Relaxed structures from a DFT study of an O vacancy holding one H in amorphous In-Ta oxide (In:Ta = 5:1)

They can include metastable forms and reference structures, such as a clean host or a free molecule. Learned potentials proposed many of the starting structures, and made any amorphous part.

A periodic cell (HIn50O99Ta10, charge +1), relaxed in HSE06:
160
Lattice="12.7856 0 0 0 12.7856 0 0 0 12.7856" pbc="T T T"
In 7.447 3.189 0.019
Ta 4.152 8.858 0.146
O 10.956 8.64 0.2
In 0.346 8.672 0.374
O 12.544 6.527 0.541
O 3.029 10.422 0.51
O 9.084 1.885 0.623
O 10.317 4.805 0.681
Ta 10.558 6.61 0.734
In 9.231 9.683 0.656
O 12.325 1.38 0.774
O 1.654 12.61 0.812
In 11.033 2.914 0.88
Ta 4.785 5.809 0.944
O 10.049 11.701 1.077
In 12.158 12.168 1.15
O 2.897 2.511 1.171
O 5.534 9.551 1.246
O 6.589 6.491 1.376
In 4.815 1.817 1.49
O 3.963 7.407 1.469
O 9.19 7.604 1.79
O 1.375 4.966 1.876
In 6.412 11.47 1.948
O 4.606 12.515 1.87
O 6.716 2.966 1.988
Ta 2.759 11.623 2.126
O 0.609 8.187 2.369
In 7.02 8.214 2.43
O 8.044 10.179 2.362
O 4.471 4.814 2.491
O 11.261 6.475 2.647
In 8.537 2.291 2.847
Ta 0.472 6.301 2.808
O 1.293 10.645 2.848
O 10.419 3.118 2.888
In 2.516 3.455 3.011
O 8.018 0.314 3.21
O 3.777 10.219 3.247
In 9.578 11.633 3.195
O 11.77 12.015 3.194
O 2.447 0.256 3.337
O 0.649 2.651 3.445
O 4.396 2.327 3.468
O 2.182 6.801 3.717
In 10.034 7.668 3.799
In 2.16 8.873 3.758
In 5.772 3.892 3.92
O 10.375 9.734 4.047
O 5.783 8.412 4.119
In 0.463 0.754 4.17
O 6.035 11.486 4.169
O 8.047 7.382 4.327
O 7.633 3.274 4.495
In 11.71 3.434 4.508
O 0.003 5.517 4.476
In 12.384 10.426 4.519
In 4.035 0.624 4.685
O 11.34 1.296 4.889
Ta 4.901 10.108 4.878
O 3.064 4.15 4.977
O 5.59 5.886 5.083
In 3.533 6.178 5.135
O 0.648 8.787 5.239
O 9.069 11.774 5.295
In 7.319 0.192 5.351
O 0.759 11.922 5.437
O 3.572 8.627 5.457
O 5.666 1.414 5.617
O 10.909 7.518 5.684
Ta 6.737 7.435 5.766
O 3.817 11.457 5.763
O 2.36 1.111 5.875
O 10.298 4.144 6.112
In 9.47 9.901 6.097
O 0.11 3.081 6.191
In 0.199 6.902 6.162
O 6.25 9.457 6.196
In 10.604 0.194 6.345
In 8.358 3.414 6.41
O 11.314 10.819 6.515
In 2.113 3.148 6.566
O 7.813 5.708 6.569
O 8.736 1.302 6.696
In 9.831 6.185 6.812
O 2.305 6.515 6.806
O 8.457 8.228 6.772
Ta 1.95 12.31 6.973
In 2.765 8.648 7.371
O 1.697 10.463 7.447
O 6.631 12.609 7.49
O 11.891 5.837 7.629
O 5.829 7.136 7.572
In 5.439 1.725 7.698
O 6.733 3.352 7.674
In 11.748 3.682 7.745
O 3.556 2.563 7.897
In 12.487 9.988 8.006
In 6.426 10.55 8.004
O 8.583 10.72 8.024
O 0.626 0.29 8.06
O 0.602 8.126 8.241
In 6.442 5.259 8.316
O 4.52 9.643 8.333
O 3.364 12.577 8.305
O 10.634 0.435 8.42
O 1.376 4.062 8.391
In 8.473 0.082 8.582
O 9.323 3.985 8.753
In 2.705 5.508 8.826
In 8.836 8.626 8.839
O 9.655 6.685 8.889
H 9.044 3.145 9.137
O 10.84 9.03 9.116
O 3.224 7.531 9.175
In 11.858 7.03 9.397
O 4.651 5.113 9.487
In 5.196 7.912 9.644
O 7.012 8.964 9.635
Ta 12.105 0.296 9.722
In 3.013 1.419 9.65
In 3.938 11.052 9.741
O 12.243 11.234 9.714
O 5.18 1.933 9.817
O 6.075 11.53 9.928
O 7.441 6.01 10.065
In 0.131 3.867 10.194
O 2.081 10.25 10.267
Ta 9.306 5.276 10.377
O 1.25 5.894 10.449
In 1.734 8.203 10.408
O 8.044 0.712 10.487
O 11.223 5.319 10.5
O 0.957 0.695 10.784
O 2.614 2.898 11.015
O 12.559 8.291 11.001
O 10.975 0.429 11.149
In 5.95 0.481 11.098
In 4.575 3.725 11.112
In 11.216 9.931 11.069
O 3.654 12.647 11.116
O 4.757 9.603 11.237
O 8.705 3.825 11.324
In 6.935 10.268 11.374
O 9.291 10.672 11.444
In 1.826 11.611 11.759
O 9.297 6.59 11.912
O 5.088 7.286 11.909
In 7.156 6.763 12.09
In 9.122 0.035 12.187
O 0.211 3.673 12.268
O 5.671 2.083 12.405
O 6.05 4.766 12.384
O 2.261 8.055 12.429
O 3.477 5.077 12.534
In 1.433 5.413 12.519
O 12.736 10.703 12.538
O 7.608 8.748 12.553
In 1.415 1.948 12.66
O 7.025 12.01 12.71
